First-principles data

compound & symmetry & method & electron effective mass m* [m_e] \\
\hline
HgICl & Pmmn, no. 59 & r2SCAN+D4 & 0.25 \\
KZn4AsP2 & R-3m & DFT-PBEsol & 0.30 \\